Simulation summary

- (401̄)-oriented Si₂TeSe₃ surface (Cm), outermost layer Se, subsurface Se, from the bulk band edges: HSE06 VBM depth below vacuum 6.14 eV